First-principles data

r2SCAN run on amorphous In-Ga-Zn oxide (In:Ga:Zn = 1:3:6), O atom (bonded to 1 Ga and 2 Zn; 3.26 Å from the defect) at an O vacancy (charge 0; the missing O was bonded to 4 Zn; nearest metals Zn at 1.6 Å, Zn at 1.8 Å, Zn at 1.8 Å, Zn at 2.9 Å and Zn at 3.1 Å) (remark: not checked against measurements; a learned potential made the glass; with the core hole its sign may differ) finished: O 1s XPS binding energy shift (initial-state approximation) referenced to the mean of all O sites in the defect-free film = -0.27 eV, ΔEB(O 1s, initial state) with respect to the same site in the defect-free cell = -0.02 eV
r2SCAN run on gallium zinc oxide (amorphous, 1 Ga per 2 Zn), O atom (bonded to 1 Ga and 3 Zn; 2.86 Å from the defect) at an O vacancy (charge 0; the missing O was bonded to 4 Zn; nearest metals Zn at 1.5 Å, Zn at 1.6 Å, Zn at 1.9 Å, Zn at 2.2 Å and Zn at 3.1 Å) (remark: not checked against measurements; a learned potential made the glass; with the core hole its sign may differ) finished: O 1s XPS binding energy shift (initial-state approximation) referenced to the mean of all O sites in the defect-free film = 0.15 eV, ΔEB(O 1s, initial state) with respect to the same site in the defect-free cell = 0.11 eV
r2SCAN run on amorphous In-Ga oxide (In:Ga = 3:1), O atom (bonded to 4 In; 2.88 Å from the defect) at an O vacancy holding one H (charge +1; as H on metal; the missing O was bonded to 4 In; nearest metals In at 2.2 Å, In at 2.3 Å, In at 2.3 Å, In at 2.4 Å and In at 3.6 Å) (remark: not checked against measurements; a learned potential made the glass; without the cell's charged background, about 0.2 eV higher per unit of positive charge; with the core hole its sign may differ) finished: O 1s XPS binding energy shift (initial-state approximation) referenced to the mean of all O sites in the defect-free film = 0.34 eV, ΔEB(O 1s, initial state) with respect to the same site in the defect-free cell = -0.09 eV
r2SCAN run on indium gallium oxide (amorphous, 1 In per 2 Ga), O atom (bonded to 2 In and 2 Ga; 2.80 Å from the defect) at an O vacancy (charge +2; the missing O was bonded to 2 In and 1 Ga; nearest metals Ga at 2.0 Å, In at 2.1 Å, In at 2.5 Å, In at 3.0 Å and In at 3.2 Å) (remark: not checked against measurements; a learned potential made the glass; without the cell's charged background, about 0.2 eV higher per unit of positive charge; with the core hole its sign may differ) finished: O 1s XPS binding energy shift (initial-state approximation) referenced to the mean of all O sites in the defect-free film = 0.07 eV, ΔEB(O 1s, initial state) with respect to the same site in the defect-free cell = 0.24 eV
r2SCAN run on gallium zinc oxide (amorphous, 1 Ga per 5 Zn), O atom (bonded to 1 Ga and 3 Zn; 3.36 Å from the defect) at an O vacancy with one H 2.3 Å away (charge -1; as H on metal; the missing O was bonded to 1 Ga and 3 Zn; the metals nearest to the vacant site are Zn at 1.3 Å, Ga at 1.5 Å, Zn at 2.0 Å, Zn at 2.4 Å and Zn at 3.5 Å) (remark: not checked against measurements; a learned potential made the glass; metals trap two of the electrons, and in HSE06 such forms are almost never as stable as charge +1; without the cell's charged background, about 0.2 eV higher per unit of positive charge; with the core hole its sign may differ) finished: O 1s XPS binding energy shift (initial-state approximation) referenced to the mean of all O sites in the defect-free film = 0.52 eV, ΔEB(O 1s, initial state) with respect to the same site in the defect-free cell = 0.04 eV
r2SCAN run on gallium zinc oxide (amorphous, 1 Ga per 1 Zn), O atom (bonded to 2 Ga and 1 Zn; to 1 Ga and 2 Zn without the defect; 1.91 Å from the defect) at an O vacancy (charge +2; the missing O was bonded to 3 Ga; nearest metals Ga at 1.8 Å, Ga at 2.2 Å, Ga at 2.5 Å, Zn at 2.9 Å and Zn at 3.8 Å) (remark: not checked against measurements; a learned potential made the glass; includes a lasting rearrangement of the glass; without the cell's charged background, about 0.2 eV higher per unit of positive charge; with the core hole its sign may differ) finished: O 1s XPS binding energy shift (initial-state approximation) referenced to the mean of all O sites in the defect-free film = 0.28 eV, ΔEB(O 1s, initial state) with respect to the same site in the defect-free cell = 0.58 eV
r2SCAN run on indium gallium oxide (amorphous, 1 In per 5 Ga), O atom (bonded to 3 Ga; 3.78 Å from the defect) at an O vacancy (charge +2; the missing O was bonded to 3 Ga; nearest metals Ga at 1.4 Å, Ga at 2.2 Å, Ga at 2.4 Å, Ga at 3.4 Å and Ga at 3.5 Å) (remark: not checked against measurements; a learned potential made the glass; the structure isn't a minimum in HSE06; includes a lasting rearrangement of the glass; without the cell's charged background, about 0.2 eV higher per unit of positive charge; with the core hole its sign may differ) finished: O 1s XPS binding energy shift (initial-state approximation) referenced to the mean of all O sites in the defect-free film = 0.10 eV, ΔEB(O 1s, initial state) with respect to the same site in the defect-free cell = -0.45 eV
r2SCAN run on indium zinc oxide (amorphous, 1 In per 5 Zn), O atom (bonded to 2 In and 2 Zn; 3.84 Å from the defect) at an O vacancy with one H 4.0 Å away (charge -1; as H on metal; the missing O was bonded to 4 Zn; the metals nearest to the vacant site are In at 1.9 Å, Zn at 2.0 Å, Zn at 2.0 Å, Zn at 2.0 Å and In at 3.2 Å) (remark: not checked against measurements; a learned potential made the glass; it may ionize in a larger cell; metals trap two of the electrons, and in HSE06 such forms are almost never as stable as charge +1; without the cell's charged background, about 0.2 eV higher per unit of positive charge; with the core hole its sign may differ) finished: O 1s XPS binding energy shift (initial-state approximation) referenced to the mean of all O sites in the defect-free film = -0.26 eV, ΔEB(O 1s, initial state) with respect to the same site in the defect-free cell = -0.55 eV
r2SCAN run on amorphous InGaZnO₄ with a low mass density of 4.75 g cm⁻³, O atom (neighbours In at 2.08 Å (which has 4 O), In at 2.10 Å (4 O), In at 2.17 Å (5 O); 2.58 Å from the defect) at an O vacancy holding one H (charge +1; as H on metal; the missing O was bonded to 2 In and 1 Ga; nearest metals Ga at 1.7 Å, In at 2.2 Å, In at 2.3 Å, Ga at 3.0 Å and Zn at 3.1 Å) (remark: not checked against measurements; a learned potential made the glass; without the cell's charged background, about 0.2 eV higher per unit of positive charge; with the core hole its sign may differ) finished: O 1s XPS binding energy shift (initial-state approximation) referenced to the mean of all O sites in the defect-free film = 0.30 eV, ΔEB(O 1s, initial state) with respect to the same site in the defect-free cell = 0.50 eV
r2SCAN run on amorphous In-Ga oxide (In:Ga = 2:1), O atom (bonded to 3 In and 1 Ga; 3.77 Å from the defect) at an O vacancy with one H 4.1 Å away (charge -1; as H on metal; the missing O was bonded to 1 In and 2 Ga; the metals nearest to the vacant site are In at 1.6 Å, In at 1.6 Å, In at 2.9 Å, In at 3.2 Å and Ga at 3.5 Å) (remark: not checked against measurements; a learned potential made the glass; metals trap two of the electrons, and in HSE06 such forms are almost never as stable as charge +1; without the cell's charged background, about 0.2 eV higher per unit of positive charge; with the core hole its sign may differ) finished: O 1s XPS binding energy shift (initial-state approximation) referenced to the mean of all O sites in the defect-free film = 0.24 eV, ΔEB(O 1s, initial state) with respect to the same site in the defect-free cell = -0.36 eV
r2SCAN run on In-Ga-Zn oxide (amorphous, 1:1:2 metal atomic ratio), O atom (bonded to 2 Ga and 1 Zn; 3.97 Å from the defect) at interstitial H (charge +1; as a hydroxyl; nearest metals Zn at 2.3 Å, Zn at 2.4 Å, Ga at 2.8 Å, Zn at 3.1 Å and Ga at 3.2 Å) (remark: not checked against measurements; a learned potential made the glass; without the cell's charged background, about 0.2 eV higher per unit of positive charge; with the core hole its sign may differ) finished: O 1s XPS binding energy shift (initial-state approximation) referenced to the mean of all O sites in the defect-free film = 0.52 eV, ΔEB(O 1s, initial state) with respect to the same site in the defect-free cell = -0.04 eV
r2SCAN run on In-Ga-Zn oxide (amorphous, 2:1:2 metal atomic ratio), O atom (bonded to 2 Ga and 1 Zn; 3.27 Å from the defect) at interstitial H (charge +1; as a hydroxyl; nearest metals In at 2.6 Å, Zn at 2.7 Å, In at 2.7 Å, Ga at 2.7 Å and In at 3.0 Å) (remark: not checked against measurements; a learned potential made the glass; without the cell's charged background, about 0.2 eV higher per unit of positive charge; with the core hole its sign may differ) finished: O 1s XPS binding energy shift (initial-state approximation) referenced to the mean of all O sites in the defect-free film = 0.31 eV, ΔEB(O 1s, initial state) with respect to the same site in the defect-free cell = 0.03 eV